Calculations on a metal with a share of the trapped electrons at an O vacancy (charge 0) in In-Ga-Zn oxide (amorphous, 3:2:1 metal atomic ratio) with LAK on r2SCAN geometries (remark: such values missed their lab check, which had only other elements; a learned potential made the glass; some sites may ionize in a larger cell; some sites aren't minima in HSE06) yield a size of the quadrupole coupling C_Q of ¹¹⁵In (mean over 9 sites where that is In) of 256 MHz, a size of the quadrupole coupling C_Q of ¹¹⁵In (lowest of 9 sites where that is In) of 142 MHz, a size of the quadrupole coupling C_Q of ¹¹⁵In (highest of 9 sites where that is In) of 360 MHz and a scatter (1σ) of the size of the quadrupole coupling C_Q of ¹¹⁵In (over 9 sites where that is In) of 80 MHz.
With LAK on r2SCAN geometries, we obtain for the nearest metal to an H on metal at an O vacancy holding two H (charge 0) in am-In₂O₃ (remark: such values missed their lab check, which had only other elements; a learned potential made the glass; some sites aren't minima in HSE06; some sites include a lasting rearrangement of the glass) a size of the quadrupole coupling C_Q of ¹¹⁵In (mean over 8 sites where that is In) of 266 MHz, a size of the quadrupole coupling C_Q of ¹¹⁵In (lowest of 8 sites where that is In) of 137 MHz, a size of the quadrupole coupling C_Q of ¹¹⁵In (highest of 8 sites where that is In) of 458 MHz and a scatter (1σ) of the size of the quadrupole coupling C_Q of ¹¹⁵In (over 8 sites where that is In) of 95 MHz.
With LAK on r2SCAN geometries, we obtain for a metal with a share of the trapped electrons at an O vacancy (charge 0) in amorphous In-Ga-Zn oxide (In:Ga:Zn = 10:1:1) (remark: such values missed their lab check, which had only other elements; a learned potential made the glass; most sites may ionize in a larger cell; some sites include a lasting rearrangement of the glass) a size of the quadrupole coupling C_Q of ¹¹⁵In (mean over 27 sites where that is In) of 184 MHz, a size of the quadrupole coupling C_Q of ¹¹⁵In (lowest of 27 sites where that is In) of 69 MHz, a size of the quadrupole coupling C_Q of ¹¹⁵In (highest of 27 sites where that is In) of 362 MHz, a scatter (1σ) of the size of the quadrupole coupling C_Q of ¹¹⁵In (over 27 sites where that is In) of 68 MHz, a size of the quadrupole coupling C_Q of ¹¹⁵In (mean over the 3 sites where it's bonded to 3 O) of 257 MHz and a size of the quadrupole coupling C_Q of ¹¹⁵In (mean over the 15 sites where it's bonded to 4 O) of 183 MHz.
With HSE06 on r2SCAN geometries, we obtain for a metal with a share of the trapped electrons at an O vacancy (charge 0) in In-Ga-Zn oxide (amorphous, 3:1:2 metal atomic ratio) (remark: such values missed their lab check, which had only other elements; a learned potential made the glass; some sites may ionize in a larger cell; some sites include a lasting rearrangement of the glass) a size of the quadrupole coupling C_Q of ¹¹⁵In (mean over 21 sites where that is In) of 255 MHz, a size of the quadrupole coupling C_Q of ¹¹⁵In (lowest of 21 sites where that is In) of 104 MHz, a size of the quadrupole coupling C_Q of ¹¹⁵In (highest of 21 sites where that is In) of 593 MHz, a scatter (1σ) of the size of the quadrupole coupling C_Q of ¹¹⁵In (over 21 sites where that is In) of 124 MHz, a size of the quadrupole coupling C_Q of ¹¹⁵In (mean over the 5 sites where it's bonded to 3 O) of 353 MHz and a size of the quadrupole coupling C_Q of ¹¹⁵In (mean over the 9 sites where it's bonded to 4 O) of 274 MHz.
Calculations on a metal with a share of the trapped electrons at interstitial H (charge -1; with two electrons trapped on metals) in amorphous In-Ga oxide (In:Ga = 1:1) with LAK on r2SCAN geometries (remark: such values missed their lab check, which had only other elements; a learned potential made the glass; some sites may ionize in a larger cell; some sites aren't minima in HSE06; most sites include a lasting rearrangement of the glass; most sites are probably less stable than at charge +1) yield a size of the quadrupole coupling C_Q of ¹¹⁵In (mean over 23 sites where that is In) of 308 MHz, a size of the quadrupole coupling C_Q of ¹¹⁵In (lowest of 23 sites where that is In) of 158 MHz, a size of the quadrupole coupling C_Q of ¹¹⁵In (highest of 23 sites where that is In) of 449 MHz, a scatter (1σ) of the size of the quadrupole coupling C_Q of ¹¹⁵In (over 23 sites where that is In) of 75 MHz, a size of the quadrupole coupling C_Q of ¹¹⁵In (mean over the 5 sites where it's bonded to 3 O) of 392 MHz and a size of the quadrupole coupling C_Q of ¹¹⁵In (mean over the 9 sites where it's bonded to 4 O) of 299 MHz.
Calculations on the metal atom (of those within 4 Å) whose 1s level changes most at an O vacancy (charge +2) in In-Ga-Zn oxide (amorphous, 4:1:1 metal atomic ratio) with r2SCAN meta-GGA (remark: such values missed their lab check, which had only other elements; a learned potential made the glass; most sites include a lasting rearrangement of the glass) yield a size of the quadrupole coupling C_Q of ¹¹⁵In (mean over 13 sites where that is In) of 231 MHz, a size of the quadrupole coupling C_Q of ¹¹⁵In (lowest of 13 sites where that is In) of 93 MHz, a size of the quadrupole coupling C_Q of ¹¹⁵In (highest of 13 sites where that is In) of 386 MHz and a scatter (1σ) of the size of the quadrupole coupling C_Q of ¹¹⁵In (over 13 sites where that is In) of 85 MHz.
Calculations on a metal with a share of the trapped electrons at interstitial H (charge -1; with two electrons trapped on metals) in amorphous indium-gallium oxide (2:1 In:Ga) with LAK on r2SCAN geometries (remark: such values missed their lab check, which had only other elements; a learned potential made the glass; some sites may ionize in a larger cell; some sites aren't minima in HSE06; some sites include a lasting rearrangement of the glass; most sites are probably less stable than at charge +1) yield a size of the quadrupole coupling C_Q of ¹¹⁵In (mean over 11 sites where that is In) of 281 MHz, a size of the quadrupole coupling C_Q of ¹¹⁵In (lowest of 11 sites where that is In) of 105 MHz, a size of the quadrupole coupling C_Q of ¹¹⁵In (highest of 11 sites where that is In) of 472 MHz and a scatter (1σ) of the size of the quadrupole coupling C_Q of ¹¹⁵In (over 11 sites where that is In) of 121 MHz.
With HSE06 on r2SCAN geometries, we obtain for a metal with a share of the trapped electrons at an O vacancy (charge 0) in amorphous indium-zinc oxide (1:5 In:Zn) (remark: such values missed their lab check, which had only other elements; a learned potential made the glass; some sites may ionize in a larger cell) a size of the quadrupole coupling C_Q of ¹¹⁵In (mean over 5 sites where that is In) of 183 MHz, a size of the quadrupole coupling C_Q of ¹¹⁵In (lowest of 5 sites where that is In) of 97 MHz, a size of the quadrupole coupling C_Q of ¹¹⁵In (highest of 5 sites where that is In) of 314 MHz and a scatter (1σ) of the size of the quadrupole coupling C_Q of ¹¹⁵In (over 5 sites where that is In) of 88 MHz.
With r2SCAN meta-GGA, we obtain for a metal with a share of the trapped electrons at an O vacancy (charge 0) in InGaZnO₄ (amorphous, quench rate = 270 K/ps) (remark: such values missed their lab check, which had only other elements; a learned potential made the glass; some sites aren't minima in HSE06; some sites include a lasting rearrangement of the glass) a size of the quadrupole coupling C_Q of ¹¹⁵In (mean over the 7 sites where it's bonded to 5 O) of 232 MHz.
With HSE06 on r2SCAN geometries, we obtain for the metal atom (of those within 4 Å) whose 1s level changes most at an O vacancy (charge +2) in In-Ga-Zn oxide (amorphous, 2:1:1 metal atomic ratio) (remark: such values missed their lab check, which had only other elements; a learned potential made the glass; some sites include a lasting rearrangement of the glass) a size of the quadrupole coupling C_Q of ¹¹⁵In (mean over 13 sites where that is In) of 319 MHz, a size of the quadrupole coupling C_Q of ¹¹⁵In (lowest of 13 sites where that is In) of 173 MHz, a size of the quadrupole coupling C_Q of ¹¹⁵In (highest of 13 sites where that is In) of 492 MHz, a scatter (1σ) of the size of the quadrupole coupling C_Q of ¹¹⁵In (over 13 sites where that is In) of 109 MHz, a size of the quadrupole coupling C_Q of ¹¹⁵In (mean over the 6 sites where it's bonded to 4 O) of 342 MHz and a size of the quadrupole coupling C_Q of ¹¹⁵In (mean over the 5 sites where it's bonded to 5 O) of 315 MHz.
With r2SCAN meta-GGA, we obtain for a metal with a share of the trapped electrons at an O vacancy holding one H (charge -1; with two electrons trapped on metals) in In-Ga-Zn oxide (amorphous, 1:3:2 metal atomic ratio) (remark: such values missed their lab check, which had only other elements; a learned potential made the glass; some sites may ionize in a larger cell; some sites include a lasting rearrangement of the glass; most sites are probably less stable than at charge +1) a size of the quadrupole coupling C_Q of ¹¹⁵In (mean over 10 sites where that is In) of 339 MHz, a size of the quadrupole coupling C_Q of ¹¹⁵In (lowest of 10 sites where that is In) of 158 MHz, a size of the quadrupole coupling C_Q of ¹¹⁵In (highest of 10 sites where that is In) of 522 MHz, a scatter (1σ) of the size of the quadrupole coupling C_Q of ¹¹⁵In (over 10 sites where that is In) of 116 MHz, a size of the quadrupole coupling C_Q of ¹¹⁵In (mean over the 3 sites where it's bonded to 3 O) of 407 MHz and a size of the quadrupole coupling C_Q of ¹¹⁵In (mean over the 7 sites where it's bonded to 4 O) of 310 MHz.
With r2SCAN meta-GGA, we obtain for the metal atom (of those within 4 Å) whose 1s level changes most at an O vacancy (charge +2) in In-Ga-Zn oxide (amorphous, 2:1:3 metal atomic ratio) (remark: such values missed their lab check, which had only other elements; a learned potential made the glass) a size of the quadrupole coupling C_Q of ¹¹⁵In (mean over 4 sites where that is In) of 387 MHz, a size of the quadrupole coupling C_Q of ¹¹⁵In (lowest of 4 sites where that is In) of 340 MHz, a size of the quadrupole coupling C_Q of ¹¹⁵In (highest of 4 sites where that is In) of 433 MHz and a scatter (1σ) of the size of the quadrupole coupling C_Q of ¹¹⁵In (over 4 sites where that is In) of 38 MHz.